Calculated properties

transition-state theory on rev-vdW-DF2//r2SCAN+rVV10 (no better than guessing on published processes) gives the initial uptake of bis(ethylbenzene)molybdenum after the inhibitor ethanol (100 Pa; a layer with a one-molecule gap in each cell wherever it stays) on bare Mo(110) versus amorphous SiO2 with 4.1 OH per nm² (precursor at 10 Pa) (remark: this method missed its lab check on sticking probabilities; first steps on ideal surfaces, not a film's selectivity; one patch of a glass that a learned potential made; the limits are for a further step that takes 1 s or no time; the slab has a lower form; this approach missed its lab check on selectivity; uptake on Mo(110) is rough; uptake on SiO2 is rough) a lower bound on the orders of magnitude by which uptake is faster on Mo(110) than on SiO2 at 150 °C of -2.6, a lower bound on the orders of magnitude by which uptake is faster on Mo(110) than on SiO2 at 250 °C of -2.2, a lower bound on the orders of magnitude by which uptake is faster on Mo(110) than on SiO2 at 350 °C of -1.9, an upper limit of log10(R_Mo(110)/R_SiO2) for uptake at 150 °C of -0.3, an upper limit of log10(R_Mo(110)/R_SiO2) for uptake at 250 °C of 2.3 and an upper limit of log10(R_Mo(110)/R_SiO2) for uptake at 350 °C of 4.2.